{"formula": "MoTaTi6Ge4", "sg": "C2/m", "xc": "r2SCAN meta-GGA", "calculated band gap [eV]": 0.0}
{"formula": "Al7InN5As2P", "sg": "Pm", "xc": "HSE06 hybrid DFT", "calculated band gap [eV]": 0.5}
{"formula": "ordered PbCdS1.5Te0.5", "sg": "Pm", "case": "+4.5% strain applied along the [010] axis", "xc": "HSE06 hybrid DFT", "calculated band gap [eV]": 1.8}
{"formula": "hexagonal AlPdY", "xc": "HSEsol", "calculated band gap [eV]": 0.0}
{"formula": "ordered Zr0.5Ti1.5Ta", "sg": "P4/mmm", "xc": "HSE06 hybrid DFT", "calculated band gap [eV]": 0.0}
{"formula": "ordered NbGa0.5Al1.5", "sg": "R-3m", "xc": "r2SCAN+SOC", "calculated band gap [eV]": 0.0}
{"formula": "CuSr2", "sg": "Fm-3m", "xc": "rev-vdW-DF2", "calculated band gap [eV]": 0.0}
{"formula": "magnesium cyanamide", "sg": "R-3m", "case": "+0.5% strain applied along the [0001] axis", "xc": "GW (G₀W₀@r2SCAN)", "calculated band gap [eV]": 6.5}
{"formula": "strontiofluorite (strontium fluoride)", "case": "+4.5% shear deformation between [001] and [110]", "xc": "DD-RSH-CAM", "calculated band gap [eV]": 12.9}
{"formula": "Cu2ScLaO2Te2", "sg": "P4mm", "case": "in the LaYCu2O2Te2 lattice", "xc": "HSE06 hybrid DFT", "calculated band gap [eV]": 0.9}
{"formula": "zirconium germanate", "sg": "I4_1/a", "case": "biaxial ε∥ = +1.5%, (001) plane", "xc": "HSE06 hybrid DFT", "calculated band gap [eV]": 5.6}
{"formula": "Tl2HSeBr", "sg": "P2_1/m", "case": "biaxial ε∥ = -1.2%, (001) plane", "xc": "HSE06 hybrid DFT", "calculated band gap [eV]": 2.2}
{"formula": "Al4Cu2NiPt", "sg": "Pmmm", "xc": "BEEF-vdW", "calculated band gap [eV]": 0.0}
{"formula": "TiSi3C4", "sg": "Amm2", "case": "+0.75% strain applied along the [010] axis", "xc": "TASK", "calculated band gap [eV]": 2.1}
{"formula": "P2O2Se", "sg": "I4/mmm", "xc": "HSE06 hybrid DFT", "calculated band gap [eV]": 0.0}
{"formula": "Zr2Pt2GaSb", "sg": "I-42d", "xc": "DD-PBE0", "calculated band gap [eV]": 1.3}
{"formula": "Zn2La2AsSbO2", "sg": "P4mm", "xc": "r2SCANh", "calculated band gap [eV]": 1.1}
{"formula": "ReMoS3Se", "sg": "P3m1", "xc": "r2SCAN+D3(BJ)+SOC", "calculated band gap [eV]": 0.0}
{"formula": "Rb2ScInBr6", "sg": "R3", "case": "on the lattice of K2ScInBr6", "xc": "HSEsol+SOC", "calculated band gap [eV]": 3.0}
{"formula": "Ag2PdTi3", "sg": "P4/mmm", "xc": "r2SCAN+SOC", "calculated band gap [eV]": 0.0}
{"formula": "Cu2B2SSe3", "sg": "C2", "xc": "WC", "calculated band gap [eV]": 1.3}
{"formula": "Ga2LaGe2", "sg": "I4/mmm", "xc": "DFT (PBEsol)", "calculated band gap [eV]": 0.0}
{"formula": "InAgSTe", "sg": "Cc", "xc": "HSE06 hybrid DFT", "calculated band gap [eV]": 1.2}
{"formula": "AgRbS", "sg": "P-6m2", "xc": "DFT-LDA", "remark": "doubtful: the gap is so narrow that the bands may be crossed or inverted", "calculated band gap [eV]": 0.1}